- La2Ni4InAs3 (P-4m2, No. 115): r²SCAN plasma frequency 3.74 eV, rms Fermi velocity 4.45 ×10⁵ m/s, resistivity times mean free path 16.6 ×10⁻¹⁶ Ω m², lowest plasma frequency 3.11 eV, highest plasma frequency 4.02 eV, resistivity times mean free path along best axis 14.3 ×10⁻¹⁶ Ω m²
- Au3GeSb (C2/m, No. 12): r²SCAN plasma frequency 4.42 eV, rms Fermi velocity 7.43 ×10⁵ m/s, resistivity times mean free path 19.6 ×10⁻¹⁶ Ω m², lowest plasma frequency 3.48 eV, highest plasma frequency 5.29 eV, resistivity times mean free path along best axis 14.1 ×10⁻¹⁶ Ω m²
- Sr2Mg6Ga3 (P-62m, No. 189): r²SCAN plasma frequency 3.64 eV, rms Fermi velocity 4.78 ×10⁵ m/s, resistivity times mean free path 19.0 ×10⁻¹⁶ Ω m², lowest plasma frequency 2.69 eV, highest plasma frequency 5.01 eV, resistivity times mean free path along best axis 10.4 ×10⁻¹⁶ Ω m²
- SrMg8Al4 (I4/mmm): r²SCAN plasma frequency 4.82 eV, rms Fermi velocity 7.13 ×10⁵ m/s, resistivity times mean free path 16.4 ×10⁻¹⁶ Ω m², lowest plasma frequency 4.12 eV, highest plasma frequency 5.97 eV, resistivity times mean free path along best axis 11.7 ×10⁻¹⁶ Ω m²
- Ru2MoGa (P4/mmm, No. 123): r²SCAN plasma frequency 5.76 eV, rms Fermi velocity 5.61 ×10⁵ m/s, resistivity times mean free path 8.85 ×10⁻¹⁶ Ω m², lowest plasma frequency 2.57 eV, highest plasma frequency 6.81 eV, resistivity times mean free path along best axis 6.29 ×10⁻¹⁶ Ω m²
- Ca3PdPt (P2_1/c, No. 14): r²SCAN plasma frequency 2.13 eV, rms Fermi velocity 3.44 ×10⁵ m/s, resistivity times mean free path 40.5 ×10⁻¹⁶ Ω m², lowest plasma frequency 1.98 eV, highest plasma frequency 2.21 eV, resistivity times mean free path along best axis 37.7 ×10⁻¹⁶ Ω m²
- MgCu4Ge (F-43m, No. 216): r²SCAN plasma frequency 3.80 eV, rms Fermi velocity 7.61 ×10⁵ m/s, resistivity times mean free path 26.8 ×10⁻¹⁶ Ω m²
- Hf2TcRu (Fm-3m, No. 225): r²SCAN plasma frequency 6.22 eV, rms Fermi velocity 7.21 ×10⁵ m/s, resistivity times mean free path 9.96 ×10⁻¹⁶ Ω m²
- MoFe14Al (Cmmm, No. 65): r²SCAN plasma frequency 3.29 eV, rms Fermi velocity 3.01 ×10⁵ m/s, resistivity times mean free path 15.9 ×10⁻¹⁶ Ω m², lowest plasma frequency 2.41 eV, highest plasma frequency 3.70 eV, resistivity times mean free path along best axis 12.6 ×10⁻¹⁶ Ω m²
- CsCdZnF6 (Imma, No. 74): r²SCAN plasma frequency 1.25 eV, rms Fermi velocity 1.98 ×10⁵ m/s, resistivity times mean free path 70.9 ×10⁻¹⁶ Ω m², lowest plasma frequency 1.09 eV, highest plasma frequency 1.49 eV, resistivity times mean free path along best axis 58.2 ×10⁻¹⁶ Ω m²
- UNI (P4/nmm): r2SCAN+rVV10 plasma frequency 0.90 eV, rms Fermi velocity 1.23 ×10⁵ m/s, resistivity times mean free path 81.8 ×10⁻¹⁶ Ω m², lowest plasma frequency 0.21 eV, highest plasma frequency 1.09 eV, resistivity times mean free path along best axis 56.0 ×10⁻¹⁶ Ω m²
- LaAu2Zn6 (P4/mmm, No. 123): r²SCAN plasma frequency 6.34 eV, rms Fermi velocity 9.48 ×10⁵ m/s, resistivity times mean free path 12.0 ×10⁻¹⁶ Ω m², lowest plasma frequency 4.44 eV, highest plasma frequency 7.10 eV, resistivity times mean free path along best axis 9.57 ×10⁻¹⁶ Ω m²
- YCu4Ag (F-43m, No. 216): r²SCAN plasma frequency 3.66 eV, rms Fermi velocity 3.47 ×10⁵ m/s, resistivity times mean free path 15.1 ×10⁻¹⁶ Ω m²
- MgAu5 (C2/m, No. 12): r²SCAN plasma frequency 7.31 eV, rms Fermi velocity 11.2 ×10⁵ m/s, resistivity times mean free path 10.7 ×10⁻¹⁶ Ω m², lowest plasma frequency 6.90 eV, highest plasma frequency 7.99 eV, resistivity times mean free path along best axis 9.28 ×10⁻¹⁶ Ω m²
- Hf2AlN (R-3m, No. 166): r²SCAN plasma frequency 4.46 eV, rms Fermi velocity 6.08 ×10⁵ m/s, resistivity times mean free path 15.7 ×10⁻¹⁶ Ω m², lowest plasma frequency 4.45 eV, highest plasma frequency 4.47 eV, resistivity times mean free path along best axis 15.1 ×10⁻¹⁶ Ω m²
- HfTiNbPt (P4mm, No. 99): r²SCAN plasma frequency 5.34 eV, rms Fermi velocity 5.02 ×10⁵ m/s, resistivity times mean free path 9.05 ×10⁻¹⁶ Ω m², lowest plasma frequency 4.17 eV, highest plasma frequency 5.84 eV, resistivity times mean free path along best axis 7.62 ×10⁻¹⁶ Ω m²